Simulation summary

## cubic silver orthomolybdate, n-type conduction
r²SCAN + spin-orbit coupling results
thermopower S with 1e+18 carriers/cm³ at 600 K: -607 μV/K
thermopower S with 1e+19 carriers/cm³ at 600 K: -411 μV/K
thermopower S with 1e+20 carriers/cm³ at 600 K: -230 μV/K
thermopower S with 1e+21 carriers/cm³ at 600 K: -122 μV/K

## Ba6 O18 Sc2 W3 (#166), mobile holes (h⁺)
r²SCAN + spin-orbit coupling results
thermopower S with 1e+18 carriers/cm³ at 600 K: 838 μV/K
thermopower S with 1e+19 carriers/cm³ at 600 K: 640 μV/K
thermopower S with 1e+20 carriers/cm³ at 600 K: 441 μV/K
thermopower S with 1e+21 carriers/cm³ at 600 K: 243 μV/K